First-principles data

Crystal & Space group & Method & Formation energy from the elements [eV atom⁻¹] \\
\hline
SrTaRh2 & P4/mmm & r2SCAN & -0.39 \\